Crystal; Symmetry; Case; experimental value; Theory; Result
cubic V₄NbHf; F4̄3m; -; -; PBE; "density 8.36 g/cm³; energy above competing phases 19 meV/atom; cohesive energy 5.83 eV/atom; states at Fermi level 2.27 per eV per atom"
tetragonal Au₂MgO₄; P4̄2c; -; -; r2SCAN; "density 8.42 g/cm³; cohesive energy 3.67 eV/atom"
orthorhombic BeCa₂P₂; Ibam; -; -; r²SCAN+rVV10; "density 2.52 g/cm³; energy above competing phases -52 meV/atom; cohesive energy 4.24 eV/atom"
hexagonal CuKS; P6₃/mmc; -; -; r²SCAN+rVV10; "density 3.54 g/cm³; energy above competing phases 14 meV/atom; cohesive energy 3.55 eV/atom"
orthorhombic NiNa₂Te; Cmcm; -; -; PBE; "density 4.06 g/cm³; energy above competing phases 321 meV/atom; cohesive energy 2.72 eV/atom; states at Fermi level 0.15 per eV per atom"
tetragonal Al₂Re₃; I4/mmm; -; -; r2SCAN; "density 14.29 g/cm³; cohesive energy 6.11 eV/atom; states at Fermi level 0.77 per eV per atom"
monoclinic WK₂Br₆; P2₁/c; -; -; r²SCAN+U; "density 4.16 g/cm³; energy above competing phases -69 meV/atom"
orthorhombic Pt₂MnLu₂; Cmce; -; -; r2SCAN; "density 13.23 g/cm³; energy above competing phases 55 meV/atom; cohesive energy 5.70 eV/atom; states at Fermi level 0.47 per eV per atom"
hexagonal Ti₃BaSb₅; P6/mmm; NSP calculation; -; r2SCAN; "density 6.02 g/cm³; cohesive energy 3.84 eV/atom; states at Fermi level 0.44 per eV per atom"
tetragonal InIr₂Zr₂; P4/mbm; -; -; r2SCAN; "density 11.94 g/cm³; energy above competing phases 13 meV/atom; cohesive energy 6.42 eV/atom; states at Fermi level 0.51 per eV per atom"
triclinic InPtI₇; P1̄; NSP calculation; -; r²SCAN+rVV10; "density 5.63 g/cm³; cohesive energy 2.42 eV/atom"
tetragonal Na₂C₂; I4/mmm; -; Na2C2 (tetragonal, I41/acd): density = 1.575 g/cm³; r2SCAN; density 1.53 g/cm³
tetragonal Cu₂SrO₂; I4₁/amd; -; density = 5.54 g/cm³ (single crystal, X-ray density, X-ray diffraction); r2SCAN; "density 5.61 g/cm³; energy above competing phases 22 meV/atom; cohesive energy 4.58 eV/atom"
Mn3Co6Sn2As; P-3m1; -; -; r2SCAN; "density 9.06 g/cm³; energy above competing phases 16 meV/atom; cohesive energy 4.11 eV/atom; states at Fermi level 0.30 per eV per atom"
Lu5YCr2O12; P1; -; -; PBEsol; density 8.28 g/cm³
rhombohedral FeSb₃; R3̄c; -; -; PBE; "density 7.55 g/cm³; energy above competing phases 198 meV/atom; cohesive energy 3.07 eV/atom; states at Fermi level 0.90 per eV per atom"
cubic Co₂FeTi; Pm3̄m; -; -; r2SCAN; "density 7.43 g/cm³; energy above competing phases 4 meV/atom; cohesive energy 5.01 eV/atom; states at Fermi level 0.30 per eV per atom"
monoclinic TiMnLi₂O₄; C2; -; -; r²SCAN+U; "density 3.90 g/cm³; energy above competing phases 56 meV/atom"
tetragonal In₅AgPo₈; P4̄2m; -; -; r²SCAN+rVV10; "density 7.44 g/cm³; energy above competing phases 6 meV/atom; cohesive energy 2.80 eV/atom; states at Fermi level 0.01 per eV per atom"
LiSc2Al3; R-3m; -; -; r2SCAN; "density 2.73 g/cm³; energy above competing phases 31 meV/atom; cohesive energy 3.79 eV/atom; states at Fermi level 0.58 per eV per atom"
hexagonal PI₃; P6₃; -; density = 4.18 g/cm³ (hexagonal, X-ray density); r²SCAN+D4; "density 4.17 g/cm³; energy above competing phases 14 meV/atom"
orthorhombic VCsO₃; Pbcm; -; -; r²SCAN+rVV10; "density 4.13 g/cm³; cohesive energy 5.44 eV/atom"
hexagonal elpasolite AlNaCs₂F₆; -; -; -; r2SCAN; "density 4.37 g/cm³; energy above competing phases -34 meV/atom; cohesive energy 4.57 eV/atom"
orthorhombic ordered Rb₀.₂Li₀.₈F; Amm2; -; -; PBE; "density 2.83 g/cm³; energy above competing phases 25 meV/atom; cohesive energy 4.17 eV/atom"